First-principles data

GaInNAs (space group P3m1), (11-20) surface, film thickness 7.5 Å
functional: WC
electron affinity: 4.50 eV

Ag4CaP2 (space group P4_2/mnm), V_Ag⁰, 28 atoms per supercell, pure elements as reference
functional: GGA-PBEsol
formation energy: 0.47 eV

FeYbGe (space group C2/m), (010) surface, film thickness 4.1 Å
functional: PBEsol+SOC
work function: 3.62 eV

Rh2Sb (space group Pnma), (100) surface, 8.5 Å film
functional: N12
work function: 4.06 eV